Calculated properties

dissociation of adsorbed C₂H₂ into 2 adsorbed CH on Rh(111) with 6.0 preadsorbed CO per nm², periodic surface cell of 1.01 square nanometres | harmonic transition-state theory on RPBE//rev-vdW-DF2 (remark: any barrier to entering the layer is left out) | log10 of the reaction probability per collision from the gas (300 °C, if the layer doesn't block it) 0.0
gas-phase dissociative ionization e⁻ + AlH(OiPr) → Al(OiPr)⁺ + H + 2 e⁻ | PBE0-D3(BJ)//ωB97X-D3(BJ) (remark: not checked against measurements) | thermochemical threshold energy at 0 K 9.95 eV